## GaN4Sc2Y (Pm)
HSE06 results
theoretical largest spacing between adjacent energy levels near the Fermi level: 2.832 eV
theoretical occupied-unoccupied gap: 2.832 eV

## AgGa3La2Pd2Pt2 (I212121)
PET-OMat-S (machine-learned potential) results
volume per atom: 20.2 Å³/atom

## Ca6Sn2O (P-3m1)
r²SCAN+D3(BJ)-ATM results
volume per atom: 25.9 Å³/atom

## AlAs3Ga5P3 (P3m1), V_As (q = 0) center (site 2 of 3), calculated in a cell of 36 atoms
r²SCAN results
average outward movement of the atoms coordinating the defect site: -0.240 Å
largest displacement of a host atom: 0.360 Å

## MgNiP (P63/mmc), Se_P center, site fraction 1/8
MACE-MPA-0 (machine-learned potential) results
substitutional energy: 0.12 eV

## akimotoite (MgSiO3) (R-3), Cr substituting for Mg, 1 in 8
HSE06 results
remark: doubtful: it includes the strain energy of another functional's geometry
substitutional energy: 2.70 eV

## ordered Cd0.5Zn0.5Te0.375S0.625 (Cm)
HSE06 results
theoretical Eg: 1.56 eV

## HfSSe9Sn4 (Cm)
EV93 results
mh* (harmonic average over directions): 0.393 m0

## MgMnO6Sc2(11-20) (R-3), 10.5 Å thick film
PBEsol results
highest spin magnetic moment among all atomic sites: 2.496 Bohr magnetons

## TiW2NbO8 (Cmm2), (100) surface, 10.1 Å film
PBEsol results
E_vac − EF: 3.99 eV

## Ag2AuIn(100) (I-4m2), 6.3 Å thick film
r²SCAN+rVV10+SOC results
remark: doubtful: it includes the strain energy of another functional's geometry
specific surface energy: 1.17 J/m2

## ordered BeHg0.5Zn1.5S3(100) (C2), 11.1 Å thick film
LDA results
VBM depth below vacuum: 6.19 eV

## Ag2GaGeTe4 (I-4), Ge_Ag (q = 0) center (site 1 of 2), calculated in a cell of 32 atoms
LDA results
electronic DOS in a window of about ±0.4 eV centered on the Fermi energy: 0.333 states/eV per atom

## AlO3Sc perovskite (Pnma), Mo_Al center, site fraction 1/8
PBEsol results
remark: doubtful: two programs disagree under PBEsol
highest spin magnetic moment among all atomic sites: 1.587 Bohr magnetons

## Cl2Co3O10Se4 (C2/m), V_Se (q = 0) center, calculated in a cell of 38 atoms
PBE0 results
theoretical occupied-unoccupied gap: 2.004 eV
total spin moment ms of the cell: 20 Bohr magnetons
highest spin magnetic moment among all atomic sites: 3.078 Bohr magnetons

## AgPS4Zn (I-4)
SevenNet-l3i5 (machine-learned potential) results
bulk modulus: 36 GPa

## ordered Sb2Se0.5Te2.5 (P2/m), two-dimensional structure, 2L
r²SCAN+rVV10 results
VBM depth below vacuum: 4.91 eV

## CdHg2SSe2(100) (Cmc21), 6.4 Å thick film
HSE06 results
theoretical direct band gap: 2.312 eV

## Nb2S8SnZr (P2/m), Sn_Nb (q = 0) center (site 2 of 2), calculated in a cell of 24 atoms
r²SCAN results
electronic DOS in a window of about ±0.4 eV centered on the Fermi energy: 0.370 states/eV per atom

## ordered In0.75Ga0.25Sb (C2), V_Sb (q = 0) center (site 2 of 2), 24-atom supercell, referenced to the pure elements
vdW-DF-C09 results
remark: doubtful: it includes the strain energy of another functional's geometry
E_form: 0.98 eV

## double perovskite Ba2O6UZn, Sr_Ba center, site fraction 1/8
PBEsol+SOC results
theoretical largest spacing between adjacent energy levels near the Fermi level: 1.411 eV
theoretical occupied-unoccupied gap: 1.411 eV

## ordered NbSe1.5Te0.5 (P-6m2), As_Te center, site fraction 1/6
rVV10 results
substitutional energy: 0.51 eV

## ordered In0.5Ga1.5NAs(11-20) (R3m), 3.6 Å thick film
HSE06 results
theoretical direct band gap: 2.452 eV

## Co4FeNi8(001) (C2/m), 10.1 Å thick film
LDA results
remark: doubtful: it includes the strain energy of another functional's geometry
specific surface energy: 3.68 J/m2